Simulation summary

Task: estimate the TASK result for V_Si close to the interface between nitrided SiO2 and the polar faces of 4H-SiC (1.3 Å into the 4H-SiC from interface 2, the C face, (000-1), of 4H-SiC against nitrided SiO2, at a site bonded to 2 C + 2 N) (remark: one site in one model; the defect moves or rebonds away from this site; includes a wider rearrangement of the stack; not converged with the cell's size; the same calculation in HSE06 missed its lab check).
Answer: U_eff (q = +1) -0.41 eV and U_eff (q = 0) 0.92 eV

Task: estimate the HSE06 result for a Si vacancy near the interface of HfO2/SiO2 on Si (001) (Si side of interface 1 (upper Si(001) face adjoining SiO2), depth 7.2 Å, site with 4 Si neighbors) (remark: one site in one model; a nearby site is lower; a lower state of another sort isn't counted; this method missed its lab check).
Answer: U_eff (q = +1) 0.35 eV

Task: estimate the TASK result for an interstitial H atom near the interface of an Al2O3 layer on Ge(001) (0.5 Å into the amorphous Al2O3 from interface 2, the lower (001) face of Ge against Al2O3, bonded to 1 O at charge +1, bonded to 1 O at charge -1) (remark: one site in one model; the H stays a proton, with its electrons on the stack's own atoms; not converged with the cell's size; the same calculation in HSE06 missed its lab check).
Answer: U_eff (q = 0) -1.69 eV

Q: What does HSE06 give for O interstitial near the amorphous HfO2/amorphous Al2O3 interface (1.7 Å from interface 1 in a-Al2O3, coordinated by 2 Al and 1 Hf in the +2 charge state and by 3 Al in the -2 charge state) (remark: one site in one model; the defect moves or rebonds away from this site; its depth differs with its charge; this method missed its lab check)?
A: The U_eff (q = +1) is 0.18 eV and the U_eff (q = 0) is 1.40 eV.

Q: What does HSE06 give for interstitial carbon near the 4H-SiC(0001)/Al2O3 interface (4.4 Å deep in the 4H-SiC from interface 1, Si face (0001) in contact with Al2O3, bonds to 1 C + 2 Si in charge state +2, to 1 C + 3 Si in charge state -2) (remark: one site in one model; this method missed its lab check)?
A: The U_eff (q = +1) is 0.68 eV, the U_eff (q = 0) is 0.64 eV and the U_eff (q = -1) is 0.53 eV.

Q: What does HSE06 give for a Si vacancy near the interface of Si2N2O on Si(001) (0.9 Å into the Si from interface 1, at a site bonded to 2 N + 2 Si) (remark: one site in one model; a nearby site is lower; a lower state of another sort isn't counted; includes a wider rearrangement of the stack; the carrier is trapped on other atoms nearby; its rebonding leaves an atom further out short of a bond; this method missed its lab check)?
A: The U_eff (q = +1) is 0.25 eV, the U_eff (q = 0) is 0.53 eV and the U_eff (q = -1) is 0.26 eV.

Task: estimate the HSE06 result for interstitial O near the interface of amorphous SiO2 on amorphous InGaZnO4 (4.7 Å into the amorphous InGaZnO4 from interface 1, bonded to 1 In + 1 O + 1 Zn at charge +2, bonded to 1 Ga + 1 In + 1 Zn at charge -2) (remark: one site in one model; not converged with the cell's size; this method missed its lab check).
Answer: U_eff (q = -1) -1.25 eV

Task: estimate the r2SCAN result for O interstitial near the amorphous Al2O3/amorphous SiO2 interface (5.5 Å from interface 1 in a-SiO2, bonded to 2 Si for q = +1 and to 2 Si for q = -2) (remark: one site in one model; includes a wider rearrangement of the stack; the defect moves or rebonds away from this site; not converged with the cell's size; its depth differs with its charge; the same calculation in HSE06 missed its lab check).
Answer: U_eff (q = 0) 1.49 eV and U_eff (q = -1) -0.73 eV

Q: What does r2SCAN give for O interstitial in amorphous In-Ga-Zn-O (In:Ga:Zn = 4:1:1) (at a site where it rests at charge 0 as a peroxide ion, with O bonded to Ga at 2.00 Å, In at 2.26 Å, Zn at 2.30 Å, and O bonded to Zn at 1.99 Å, Ga at 2.03 Å, In at 2.28 Å) (remark: a learned potential made the glass; not checked against measurements, and a related check on crystals missed; a single hole may be bound too weakly; one site in one model; includes a lasting rearrangement of the glass)?
A: The effective correlation energy U_eff is 0.45 eV.

Q: What does r2SCAN give for Ga replacing As near the interface between a HfO2 overlayer and GaAs(110) (depth 3.1 Å into GaAs from interface 1 (top GaAs(110)/HfO2 interface), bonded to 4 Ga) (remark: one site in one model; the same calculation in HSE06 missed its lab check)?
A: The U_eff (q = 0) is 0.54 eV and the U_eff (q = -1) is -0.12 eV.

Task: estimate the r2SCAN result for Ga interstitial near the amorphous Al2O3/amorphous InGaZn4O7 interface (4.6 Å from interface 2 in a-Al2O3, bonded to 4 O for q = +3 and to 1 O for q = +1) (remark: one site in one model; includes a wider rearrangement of the stack; the defect moves or rebonds away from this site; not converged with the cell's size; its depth differs with its charge; the same calculation in HSE06 missed its lab check).
Answer: U_eff (q = +2) -2.60 eV

Q: What does TASK give for O vacancy near the amorphous Y2O3/amorphous SiO2 interface (layer: amorphous Y2O3, distance from interface 1: 2.7 Å, bonded atoms: 4 Y) (remark: one site in one model; not converged with the cell's size; the same calculation in HSE06 missed its lab check)?
A: The U_eff (q = -1) is 0.66 eV.

Q: What does HSE06 give for interstitial O near the interface of amorphous HfO2 on amorphous In2O3 (2.9 Å into the amorphous In2O3 from interface 2, bonded to 1 Hf + 2 In at charge +1, bonded to 4 In at charge -2) (remark: one site in one model; the defect moves or rebonds away from this site; a charge may be bound only by the small cell; its depth differs with its charge; this method missed its lab check)?
A: The U_eff (q = 0) is 1.68 eV.

Task: estimate the TASK result for interstitial O near the interface of amorphous HfO2 on amorphous InGa3Zn2O8 (0.1 Å into the amorphous HfO2 from interface 2, bonded to 1 In + 2 O at charge +2, bonded to 2 Ga + 1 In + 1 Zn at charge -2) (remark: one site in one model; the defect moves or rebonds away from this site; its depth differs with its charge; the same calculation in HSE06 missed its lab check).
Answer: U_eff (q = +1) 0.60 eV and U_eff (q = 0) 2.04 eV

Q: What does HISS give for V_Ga near the Al2SiO5/GaN(0001) interface (depth 6.1 Å in GaN, interface 1 = Ga-polar (0001) GaN meeting Al2SiO5, 4 N nearest neighbours) (remark: one site in one model; the same calculation in HSE06 missed its lab check)?
A: The U_eff (q = -1) is 0.48 eV and the U_eff (q = -2) is 0.40 eV.

Q: What does HISS give for a V_In centre in the near-interface region of Al2O3 on cation-terminated In0.5Ga0.5As(001) (0.3 Å deep in In0.5Ga0.5As from its bottom cation-terminated (001) interface with Al2O3 (interface 2), site with 2 As and 3 O nearest neighbors) (remark: one site in one model; the defect moves or rebonds away from this site; includes a wider rearrangement of the stack; not converged with the cell's size; the same calculation in HSE06 missed its lab check)?
A: The U_eff (q = +1) is 1.47 eV and the U_eff (q = 0) is -0.83 eV.

Task: estimate the HSE06+D3(BJ) result for Hf on Mo's site near the interface of amorphous HfO2 on monolayer MoS2 (3.0 Å into the monolayer MoS2 from interface 2, at a site bonded to 6 S) (remark: one site in one model; a broken-symmetry spin state).
Answer: U_eff (q = 0) 0.53 eV and U_eff (q = -1) 0.49 eV

Q: What does HSE06 give for an interstitial O atom near the interface of a SiO2 layer on Si(111) (0.6 Å into the Si from interface 1, bonded to 2 Si at charge 0, bonded to 2 Si at charge -2) (remark: one site in one model; its rebonding leaves an atom further out short of a bond; its depth differs with its charge; this method missed its lab check)?
A: The U_eff (q = -1) is -2.37 eV.

Q: What does r2SCAN give for H_i near the SiO2/Si0.75Ge0.25(110) interface, Si0.75Ge0.25 strained to Si (0.3 Å into the Si0.75Ge0.25 from interface 1, 2 Si neighbours at charge +1, 1 Si at charge -1) (remark: one site in one model; its rebonding leaves an atom further out short of a bond; the same calculation in HSE06 missed its lab check)?
A: The U_eff (q = 0) is -0.48 eV.

Task: estimate the HSE06 result for an O vacancy near the interface of SiO2 on polar Al0.25Ga0.75N surfaces (amorphous SiO2 on Al0.25Ga0.75N(000-1) (N face), interface no. 2, 4.7 Å from the interface into the SiO2, site with 2 Si nearest neighbours) (remark: one site in one model; its rebonding leaves an atom further out short of a bond; this method missed its lab check).
Answer: U_eff (q = +1) -1.61 eV

Q: What does DD-PBE0 give for oxygen interstitial in low-density a-InGaZnO4 with a density of 5.53 g cm⁻³ (site hosting a peroxide anion at net defect charge 0, cation–O distances 1.94 Å (Ga) and 2.19 Å (In) for one atom, 2.02 Å (Ga) and 2.14 Å (In) for the other) (remark: a learned potential made the glass; not checked against measurements, and a related check on crystals missed; a single hole may be bound too weakly; one site in one model)?
A: The effective correlation energy U_eff is -1.17 eV.

Q: What does TASK give for an N vacancy near the interface of SiO2 on Si3N4 (model 2) (4.9 Å into the amorphous Si3N4 from interface 2, at a site bonded to 3 Si) (remark: one site in one model; not converged with the cell's size; the same calculation in HSE06 missed its lab check)?
A: The U_eff (q = 0) is -0.63 eV, the U_eff (q = -1) is 2.27 eV and the U_eff (q = -2) is -1.16 eV.

Q: What does HSE06 give for a Ga vacancy near the SiO2/GaN interface, polar faces (depth 5.9 Å in GaN, interface 1 = Ga-polar (0001) GaN meeting SiO2, 4 N nearest neighbours) (remark: one site in one model; the defect moves or rebonds away from this site; not converged with the cell's size; an unsure charge correction; this method missed its lab check)?
A: The U_eff (q = +3) is 0.68 eV.

Q: What does HSE06 give for self-trapped holes (a peroxide at charge +2) in amorphous In-Ga oxide (In:Ga = 1:5) (in the few-Å vicinity of a VBM O atom, initially threefold coordinated (Ga 1.85 Å, Ga 1.90 Å, In 2.23 Å)) (remark: a learned potential made the glass; not checked against measurements, and a related check on crystals missed; a single hole may be bound too weakly; one site in one model)?
A: The effective correlation energy U_eff is -0.60 eV.